Calculated properties

Task: estimate the SevenNet-l3i5 (machine-learned potential) result for ThO2 (space group Fm-3m) (+1% biaxial strain in the (001) plane).
Answer: strain energy 3.603 meV atom⁻¹ and average of the two in-plane principal stresses (tension taken as positive) 3.864 GPa

Q: What does PBEsol give for YSc3O6 (space group R3) (uniaxial strain ε = +1.6% along [0001])?
A: The average transverse strain is -0.244 %.

Q: What does r2SCAN give for Cd3SeTe2 (space group P3m1)?
A: The average electron effective mass is 0.10 m_0.

Q: What does r2SCAN+rVV10 give for Hg2Sn (space group Fm-3m) (remark: without LO-TO splitting)?
A: The highest Γ-point phonon frequency is 84 1/cm.

Task: estimate the PBEsol+D3 result for beta-NaFeO2-type LiInSe2 ((010) in-plane biaxial strain of -2%).
Answer: hole effective mass (harmonic mean over directions) 0.466 m_0

When Ag (Fm-3m) is measured, the shear modulus is 27 GPa (approximate), the Young's modulus is 82.7 GPa (isotropic), the Poisson's ratio is 0.367 (293 K, isotropic aggregate), the longitudinal speed of sound is 3640 m/s and the transverse speed of sound is 1.61 km/s (isotropic).
Q: What does EAM (force field) give for hcp Ag (initial structure: hcp)?
A: The shear modulus (VRH average) is 30.08 GPa, the VRH-averaged elastic modulus E is 82.36 GPa, the E − E_fcc is 0.93 meV atom⁻¹, the Poisson's ratio (Hill) is 0.369, the polycrystalline P-wave velocity is 3.733 km/s and the transverse elastic wave velocity in the polycrystal is 1.700 km/s.

Task: estimate the r2SCAN result for VNiSi (space group F-43m).
Answer: E_f -0.4 eV per atom

Task: estimate the PBE result for GeSc2Se2Te2 (space group Imm2) (remark: doubtful: it includes the strain energy of another functional's geometry).
Answer: E_f -1.0 eV per atom